| Crystal | Symmetry | Case | Method | Remark | Result |
|---|---|---|---|---|---|
| 4H-SiC | P63mc | P on Si's site next to a vacancy of Si, 4H polytype, charge -2, spin 1/2, on the hexagonal site of Si and the quasi-cubic site of Si, about C1 symmetry, nucleus: C with 4 Si at 1.87 to 1.91 Å, 2.93 Å from the atom with the most spin | r2SCAN on HSE06 geometries | - | N↑ − N↓ in the atom's Voronoi cell 0.031 electrons |
| diamond cubic Si | - | Ni_{Si} center, charge -2, spin 1, about C3v symmetry, nucleus: Ni with 4 Si at 2.25 to 2.26 Å, part of the defect and with the most spin | DD-PBE0 on HSE06 geometries | - | N↑ − N↓ in the atom's Voronoi cell 0.807 electrons |
| α-quartz SiO₂ | P3₂21 | nearest-neighbor Hᵢ–Oᵢ pair, charge 0, spin 1/2, about C1 symmetry, nucleus: Si with 4 O at 1.59 to 1.63 Å, 3.14 Å from the atom with the most spin | HSE06 hybrid DFT | - | N↑ − N↓ in the atom's Voronoi cell 0.001 electrons; d-orbital spin population in the atom's PAW sphere 0.001 electrons |
| β-Si₃N₄ | - | Pt_{Si} center, charge +1, spin 1/2, about Cs symmetry, nucleus: Si with 4 N at 1.72 to 1.75 Å, 2.98 Å from the atom with the most spin, mean of 2 alike | PBEsol on HSE06 geometries | - | N↑ − N↓ in the atom's Voronoi cell 0.004 electrons |
| monoclinic HfO₂ | - | Oᵢ center, charge -1, spin 1/2, about C1 symmetry, nucleus: Hf with 8 O at 2.05 to 2.37 Å, 2.35 Å from the atom with the most spin | r2SCAN on HSE06 geometries | this charge is never the stable one | N↑ − N↓ in the atom's Voronoi cell -0.005 electrons |
| zinc-blende SiGe | F-43m | interstitial Fe, an ordered alloy, charge +1, spin 3/2, about C3v symmetry, nucleus: Ge with 4 Si at 2.40 to 2.47 Å and 1 Fe at 2.78 Å, 2.78 Å from the atom with the most spin, mean of 3 alike | r2SCAN on HSE06 geometries | - | N↑ − N↓ in the atom's Voronoi cell 0.017 electrons |